With r2SCAN meta-GGA, we obtain for fcc Ir(111) under a thin melt-quenched Ru layer (layer of 31 atoms per nm², mean of 2 samples, 102 Å² surface cell) (remark: not checked against measurements; a learned potential made the layer; so thin a layer can crystallize, which makes the result depend on the cell) a k∥-conserving fraction of electron reflection of 1 and an interband reflection fraction for electrons of 0.34.